LiZn8InSe7S3 (P2/m) by r2SCAN+rVV10 -> formation energy per atom -0.9 eV/atom
Hg3Nb3Ta12N7 (No. 162) by r²SCAN -> formation energy per atom -0.8 eV/atom
Al6TlZr6C9Sb2 (No. 166), no spin by r2SCAN+rVV10 -> formation energy per atom -0.6 eV/atom
VO2Cl (No. 46) by r2SCAN+rVV10 -> formation energy per atom -2.0 eV/atom [observed: VO2Cl (phase not stated): formation enthalpy -2.012 eV/atom (298 K)]
rock-salt InTe by r²SCAN -> formation energy per atom -0.4 eV/atom [observed: InTe (I4/mcm): formation enthalpy -17.2 kcal/mol (298 K)]
GeSb6Te (Pm) by r2SCAN+rVV10 -> formation energy per atom 0.0 eV/atom
Ga2Ti3B4 (No. 187) by GGA-PBEsol -> formation energy per atom -0.8 eV/atom
MgCdTe2 (I-42d) by r²SCAN -> formation energy per atom -0.8 eV/atom
Al18Zn2Hf3Mg (No. 25) by r²SCAN -> formation energy per atom -0.2 eV/atom
Al5Mn2Ta (No. 139) by r²SCAN -> formation energy per atom -0.3 eV/atom
Al26YbB54 (No. 191) by r²SCAN -> formation energy per atom -0.1 eV/atom
In2Ba3O6 (No. 139) by r²SCAN -> formation energy per atom -2.4 eV/atom
Ni2La3Li3Ge (No. 189) by r²SCAN -> formation energy per atom -0.3 eV/atom
LaNiRu (Imma) by r²SCAN -> formation energy per atom -0.2 eV/atom
PaNdO4 (No. 123) by r²SCAN -> formation energy per atom -3.9 eV/atom
In2CaO4 (No. 227) by GGA-PBEsol -> formation energy per atom -2.1 eV/atom